underdense amorphous InGaZnO4 of density 5.24 g/cm³, O atom (neighbours In at 2.11 Å (which has 6 O), In at 2.16 Å (5 O), In at 2.17 Å (6 O), In at 2.37 Å (6 O)), quenched, defect-free, sample ID 8 by HSE06 ΔSCF on r²SCAN geometries (remark: not checked against measurements; a learned potential made the glass) → O 1s core-level shift (CLS) from the mean O binding energy in the pristine film -0.21 eV